{"formula": "wurtzite GaN", "sg": "P63mc", "case": "interstitial O, net spin 1 μB at charge -1 and 0 μB at charge -2, in a metastable form at charge -1", "xc": "HISS + one-dimensional multiphonon theory with HSE06 coupling", "remark": "one charge is never the lowest (negative U); depends on where the coupling is taken; such values missed their lab check badly, and real capture can be far faster", "direct multiphonon capture cross-section at 300 K (electron capture at charge -1) [cm²]": 1e-18}
{"formula": "monoclinic HfO2", "case": "Ag in an interstitial position, spin-polarized, total moment 1 μB at charge state +2 and 0 μB at charge state +1", "xc": "DD-r²SCAN + one-dimensional multiphonon theory with HSE06 coupling", "remark": "one vibration describes it poorly; the host also self-traps holes; such values missed their lab check badly, and real capture can be far faster", "direct multiphonon capture cross-section at 300 K (hole capture at charge +1) [cm²]": 2.1e-18}
{"formula": "β-Si3N4", "sg": "P6_3/m", "case": "Ir in an interstitial position, spin-polarized, total moment 1 μB at charge state +2 and 2 μB at charge state +1", "xc": "HISS + one-dimensional multiphonon theory with HSE06 coupling", "remark": "the carrier changes its orbital on the way; from an extrapolated curve; other routes probably dominate; depends on where the coupling is taken; such values missed their lab check badly, and real capture can be far faster", "direct multiphonon capture cross-section at 300 K (hole capture at charge +1) [cm²]": 1.7e-22}
{"formula": "Si", "case": "substitutional Sc impurity, spin-polarized, total moment 1 μB at charge state 0 and 0 μB at charge state -1", "xc": "DD-r²SCAN + one-dimensional multiphonon theory with HSE06 coupling", "remark": "from an extrapolated curve; near or past the s-wave limit, so it only shows fast capture; such values missed their lab check badly, and real capture can be far faster", "direct multiphonon capture cross-section at 300 K (hole capture at charge -1) [cm²]": 8.4e-14}
{"formula": "4H-SiC", "sg": "P6_3mc", "case": "Ir in an interstitial position, net magnetization 1 μB (q = +2), 0 μB (q = +1), metastable geometry for q = +1", "xc": "HISS + one-dimensional multiphonon theory with HSE06 coupling", "remark": "one charge is never the lowest (negative U); a lower electronic state was found; such values missed their lab check badly, and real capture can be far faster", "direct multiphonon capture cross-section at 300 K (hole capture at charge +1) [cm²]": 2.4e-22}